DFT results

Q: What does HSE give for Sr<sub>2</sub>CuP<sub>2</sub>O<sub>8</sub>(001) surface (space group C2/m) (18.8 Å thin film) (remark: not the ground state)?
A: The magnetization M is 0.08 Bohr magnetons per atom.